First-principles data

LAK ΔSCF on r²SCAN geometries gives a Ga atom (with a share of the trapped electrons; neighbours O at 1.90, 1.95 and 2.03 Å; nearest metal Zn at 2.57 Å; 1.79 Å from the defect) at an O vacancy holding one H (charge -1; as H on metal; the missing O was bonded to 2 Ga and 1 Zn; nearest metals Zn at 1.6 Å, Ga at 1.8 Å, Ga at 1.9 Å, Zn at 3.2 Å and In at 3.3 Å) in amorphous InGaZnO4 (remark: not checked against measurements; a learned potential made the glass; it may ionize in a larger cell; metals trap two of the electrons, and in HSE06 such forms are almost never as stable as charge +1; without the cell's charged background, about 0.2 eV higher per unit of positive charge) a core-level Ga 2p binding-energy shift (relative to its element's mean in the defect-free film) of -0.58 eV.